Calculated properties

amorphous oxide of Ga and Zn in the atomic ratio 5:1, O atom (bonded to 2 Ga and 1 Zn; 1.88 Å from the defect) at interstitial H (charge +1; as a hydroxyl; nearest metals Ga at 2.3 Å, Ga at 2.4 Å, Ga at 2.6 Å, Zn at 2.6 Å and Ga at 3.1 Å); HSE06 on r2SCAN geometries (remark: such values missed their lab check; a learned potential made the glass); ¹⁷O quadrupole coupling C_Q (eQV_zz/h) 5.09 MHz
amorphous In-Zn oxide (In:Zn = 2:1), O atom (bonded to 2 In and 2 Zn at 2.01 to 2.28 Å), defect-free, quenched sample 6; LAK on r2SCAN geometries (remark: such values missed their lab check; a learned potential made the glass); ¹⁷O quadrupole coupling C_Q (eQV_zz/h) 1.82 MHz
amorphous oxide of In and Ga in the atomic ratio 1:5, O atom (bonded to 3 Ga; 3.55 Å from the defect) at interstitial H (charge -1; as a hydroxyl; nearest metals Ga at 2.4 Å, Ga at 2.6 Å, Ga at 2.7 Å, Ga at 2.7 Å and Ga at 2.8 Å); HSE06 on r2SCAN geometries (remark: such values missed their lab check; a learned potential made the glass; metals trap two of the electrons, and in HSE06 such forms are almost never as stable as charge +1); ¹⁷O quadrupole coupling C_Q (eQV_zz/h) 4.26 MHz
amorphous In₂O₃, O atom (neighbours In at 2.14 Å (which has 5 O), In at 2.15 Å (6 O), In at 2.21 Å (5 O), In at 2.38 Å (6 O); 2.42 Å from the defect) at an O vacancy (charge 0; the missing O was bonded to 4 In; nearest metals In at 2.0 Å, In at 2.2 Å, In at 2.5 Å, In at 2.5 Å and In at 3.4 Å); LAK on r2SCAN geometries (remark: such values missed their lab check; a learned potential made the glass; it may ionize in a larger cell); ¹⁷O quadrupole coupling C_Q (eQV_zz/h) 2.39 MHz; quadrupole asymmetry parameter η 0.47
amorphous oxide of Ga and Zn in the atomic ratio 1:1, O atom (bonded to 3 Ga; 3.98 Å from the defect) at interstitial H (charge -1; as H on metal; nearest metals Zn at 1.6 Å, Zn at 1.7 Å, Ga at 3.2 Å, Ga at 3.2 Å and Ga at 3.5 Å); DFT-r2SCAN (remark: such values missed their lab check; a learned potential made the glass; usually not the lowest form at this charge; includes a lasting rearrangement of the glass); ¹⁷O quadrupole coupling C_Q (eQV_zz/h) 5.33 MHz; quadrupole asymmetry parameter η 0.32
amorphous InGaZnO4 (cooled at 3 K/ps), O atom (bonded to 1 In, 1 Ga and 2 Zn; 2.90 Å from the defect) at an O vacancy holding one H (charge +1; as H on metal; the missing O was bonded to 1 In, 1 Ga and 1 Zn; nearest metals Ga at 1.9 Å, Zn at 1.9 Å, In at 2.2 Å, Ga at 3.5 Å and Ga at 3.5 Å); HSE06 on r2SCAN geometries (remark: such values missed their lab check; a learned potential made the glass); ¹⁷O quadrupole coupling C_Q (eQV_zz/h) -1.30 MHz
amorphous mixed oxide of indium, gallium and zinc in the atomic proportions 1:4:1, O atom (bonded to 1 In, 1 Ga and 1 Zn at 1.81 to 2.12 Å), defect-free, quenched sample 6; r2SCAN with semicore states (remark: such values missed their lab check; a learned potential made the glass); ¹⁷O quadrupole coupling C_Q (eQV_zz/h) 5.39 MHz
amorphous oxide of In and Zn in the atomic ratio 5:1, O atom (bonded to 4 In at 2.10 to 2.49 Å), defect-free, quenched sample 6; r2SCAN with semicore states (remark: such values missed their lab check; a learned potential made the glass); ¹⁷O quadrupole coupling C_Q (eQV_zz/h) -3.09 MHz
amorphous In-Ga-Zn oxide (In:Ga:Zn = 3:1:1), O atom (bonded to 2 In and 2 Ga; to 1 In and 3 Ga without the defect; 3.01 Å from the defect) at interstitial H (charge -1; as a hydroxyl; nearest metals Ga at 2.5 Å, In at 2.6 Å, In at 2.6 Å, Ga at 2.6 Å and In at 3.1 Å); DFT-r2SCAN (remark: such values missed their lab check; a learned potential made the glass; metals trap two of the electrons, and in HSE06 such forms are almost never as stable as charge +1); ¹⁷O quadrupole coupling C_Q (eQV_zz/h) 1.78 MHz; quadrupole asymmetry parameter η 0.34
amorphous oxide of In and Ga in the atomic ratio 1:1, O atom (bonded to 3 Ga; 3.01 Å from the defect) at an O vacancy (charge +2; the missing O was bonded to 1 In and 2 Ga; nearest metals Ga at 1.9 Å, Ga at 2.1 Å, In at 2.4 Å, In at 3.4 Å and In at 3.6 Å); HSE06 on r2SCAN geometries (remark: such values missed their lab check; a learned potential made the glass); ¹⁷O quadrupole coupling C_Q (eQV_zz/h) 6.40 MHz
amorphous In-Ga-Zn oxide (In:Ga:Zn = 2:1:2), O atom (bonded to 2 In and 1 Zn; 3.29 Å from the defect) at an O vacancy holding two H (charge 0; as two H on metals; the missing O was bonded to 2 In and 1 Zn; nearest metals Zn at 2.0 Å, In at 2.1 Å, Zn at 2.9 Å, In at 3.1 Å and Zn at 3.4 Å); LAK on r2SCAN geometries (remark: such values missed their lab check; a learned potential made the glass; includes a lasting rearrangement of the glass; the sign means little, as η is near 1); ¹⁷O quadrupole coupling C_Q (eQV_zz/h) 2.99 MHz
amorphous oxide of Ga and Zn in the atomic ratio 1:2, O atom (bonded to 1 Ga and 3 Zn; to 1 Ga and 2 Zn without the defect; 3.88 Å from the defect) at an O vacancy holding two H (charge +2; as one H on metal and a hydroxyl; the missing O was bonded to 1 Ga and 3 Zn; nearest metals Ga at 1.7 Å, Zn at 2.3 Å, Zn at 2.8 Å, Zn at 3.0 Å and Zn at 3.4 Å); HSE06 on r2SCAN geometries (remark: such values missed their lab check; a learned potential made the glass; the sign means little, as η is near 1); ¹⁷O quadrupole coupling C_Q (eQV_zz/h) -2.70 MHz